## strontium calcium yttrium selenide (Sr₃CaY₃Se₈) (R-3m, no. 166)
r2SCAN+rVV10 results
single-crystal elastic constant C11: 102 GPa
single-crystal elastic constant C12: 28.0 GPa
single-crystal elastic constant C13: 37.1 GPa
single-crystal elastic constant C33: 85.9 GPa
single-crystal elastic constant C44: 43.8 GPa
single-crystal elastic constant C14: -16.0 GPa

## iron germanide (FeGe) (Pnma, no. 62)
DFT (r2SCAN) results
single-crystal elastic constant C44: 104 GPa
single-crystal elastic constant C55: 58.8 GPa
single-crystal elastic constant C66: 127 GPa